In$_3$Ga$_2$AlP$_6$ in Cm, Pb-on-Ga substitution (site 2 of 2), 1 out of 6 / PBEsol (remark: doubtful) / substitution energy: 1.62 eV
Sn$_2$S$_3$Se in P2/m, Bi-on-Se substitution, 1 out of 4 / RPBE+D3 (remark: doubtful: it includes the strain energy of another functional's geometry) / substitution energy: 1.41 eV
AuSb$_2$ in Pa$\bar{3}$, Pt-on-Au substitution, 1 out of 8 / r2SCAN / substitution energy: -1.26 eV
Pt$_2$Al$_3$ in P$\bar{3}$m1, In-on-Al substitution (11-fold site), 1 out of 18 / TPSS (remark: doubtful: it includes the strain energy of another functional's geometry) / substitution energy: 1.04 eV